DFT results

| Formula | Symmetry | Method | Remark | Formation energy referenced to the R3m phases of TaSe₂ and TaS₂ [meV per atom] |
|---|---|---|---|---|
| ordered TaSe₀.₂₅S₁.₇₅ | No. 6 | PET-MAD-S 1.6 (machine-learned potential) | doubtful: it includes the strain energy of another functional's geometry | 0.801 |